Computed values

harmonic transition-state theory on r2SCAN+rVV10//rev-vdW-DF2 run on reaction AlH(Cp)* → AlH* + (Cp)* on Al/Ni-terminated NiAl(110) (remark: the same calculation in rev-vdW-DF2 missed its lab check on barriers; the barrier may be too low, as DFT didn't follow the whole path) finished: log10 k_fwd (s⁻¹) at 200 °C = -2.6, log10 k_fwd (s⁻¹) at 300 °C = 0.0, log10 k_fwd (s⁻¹) at 400 °C = 1.8, log10 of the reverse rate constant in s⁻¹ at 300 °C, per site at unit coverages = 2.0
r2SCAN meta-GGA run on amorphous InGaZnO4 of low density (5.24 g/cm³), In atom (bonded to 5 O; 3.74 Å from the defect) at an O vacancy holding two H (charge +2; as one H on metal and a hydroxyl; the missing O was bonded to 2 Ga and 1 Zn; nearest metals Ga at 1.7 Å, Ga at 1.9 Å, In at 4.0 Å, Ga at 4.0 Å and Zn at 4.2 Å) (remark: such values missed their lab check, which had only other elements; a learned potential made the glass) finished: ¹¹⁵In C_Q = 141 MHz, quadrupolar asymmetry parameter ηQ = 0.22
r2SCAN on r2SCAN+rVV10 geometries run on hydroxylated α-Al2O3(0001) termination with 15.3 μ-OH/nm², surface O atom (bonded to H and 2 Al, and to Hf of the adsorbate; donating 2 H bonds to O; 0.1 Å above the adsorbate-free surface's top heavy atom; one of 2 alike) beside the adsorbed product of the step O-H* + Hf(NEt2)4 → O-Hf(NEt2)3* + HNEt2, adsorbate coverage of 0.73 per nm² (remark: the product may have lower forms) finished: initial-state Bader charge of O (no core hole) = -1.51 e, Bader charge on O in the core-hole state, including the charge of the hole = -1.10 e, initial-state O 1s CLS range over like atoms (max − min) = 0.21 eV
optB88-vdW//rev-vdW-DF2 run on Co(CO)(NO)* on Co/Si-terminated CoSi(100) with Si* preadsorbed at 15.4 nm⁻², in-plane cell area 1.17 nm² (remark: the same calculation in rev-vdW-DF2 missed its lab check on clean surfaces; the surface itself rearranges; the layer rearranges into a higher form than its reference, and a lower one may exist) finished: energy of formation from Co(s), CH4(g), H2O(g), NH3(g) and H2(g) = 2.67 eV, coverage-induced change in adsorption energy from the clean surface (positive if weaker) = 0.06 eV